formula; space group; case; method; d(H–Ti) at the defect [Å]
beta-Si3N4; P63/m; hydrogen-titanium pair (H_i–Ti_Si), charge -1, Cs symmetry; HSE06 at r2SCAN's lattice; 1.726
4H-SiC; P63mc; hydrogen-titanium pair (H_i–Ti_Si), 4H polytype, charge -1, Cs symmetry; PBEsol at r2SCAN's lattice; 1.756